Simulation summary

Calculations on a FeNiB(110) slab in Fmmm (3.6 Å film) with GGA-PBEsol yield an electronic DOS in a window of about ±0.2 eV centered on the Fermi energy of 0.957 states/eV per atom, a DOS spin polarization near E_F of -49.05 % and a largest atomic spin magnetic moment of 2.537 μB.
Experiment gives Ti2O3 (R-3c) a = 5.15 Å (rhombohedral) and a density of 4.6 g/cm³ (hexagonal, theoretical density). With GGA-PBEsol, we obtain for corundum-type Ti2O3 in R-3c a lattice constant a of 5.040 Å, a c of 13.88 Å, a crystallographic density D_x of 4.692 g/cm3, a mean nearest-neighbour (NN) spacing of 1.999 Å and a shortest interatomic distance d_min of 1.999 Å.
With GGA-PBE, we obtain for Co4AlSiO8 in F-43m a magnetization M of 0.93 μ_B/atom.
With EAM (force field), we obtain for a TiTa(010) slab in Cmmm (18.6 Å film) a surface energy γ of 1.65 J/m^2.
In the lab, Ti (phase not stated) shows a mean surface energy of 1.7 J/m² (high temperature, printed temperature unit doubtful). With GGA-PBEsol, we obtain for the (0001) surface of Ti in P6/mmm (6.5 Å film) a surface energy γ of 2.09 J/m^2.
With GGA-PBE, we obtain for VCrPt4 in C2/m (remark: not the ground state) a formation energy from the elements of -0.38 eV atom⁻¹.
With PET-OMat-S (machine-learned potential), we obtain for ordered Cs0.5Rb0.5Ti2CP in I4mm a cell volume per atom of 24.4 A^3/atom.
Calculations on neutral B at an interstitial site in Ta2NbN3 in Pmc2_1 (24-atom cell, from the pure elements) with PET-MAD-S 1.6 (machine-learned potential) yield a formation energy of 3.34 eV.
With PBE+D3(BJ), we obtain for a two-dimensional structure of Hf2ZrSe6 in C2/m (1 layer) a cleavage energy E_cl of 0.48 J/m^2.
Calculations on Zn6Se3Te2S in P1 with Stillinger-Weber (force field) yield an isotropic aggregate V_S of 1.863 km s⁻¹ and a Θ_D (elastic) of 220.7 K.
With LDA, we obtain for a CuAl2-type Fe2B(101) slab (8.0 Å film) (remark: doubtful: it includes the strain energy of another functional's geometry) a surface energy γ of 3.50 J/m^2.
With LDA, we obtain for As incorporated on the Se sublattice (site 3 of 4) in ordered Hf0.25Zr0.25Ti0.5Se2 in P2/m (1 in 16) an electronic DOS in a window of about ±0.4 eV centered on the Fermi energy of 0.325 states/eV per atom.
With GGA-PBE, we obtain for an ordered GeS0.75Se1.25(100) slab in C2 (10.2 Å film) a surface energy γ of 0.28 J/m^2.
With r²SCAN, we obtain for the (010) surface of HfZr3O8 in Immm (6.9 Å film) a calculated VBM–CBM gap of 4.39 eV.
Calculations on the (110) surface of L10 NiPd in P4/mmm (7.7 Å film) with GGA-PBE yield an E_vac − E_F of 4.98 eV.
Calculations on ordered ZnS0.5Se0.5 in R3m with RPBE yield a calculated VBM–CBM gap of 1.71 eV.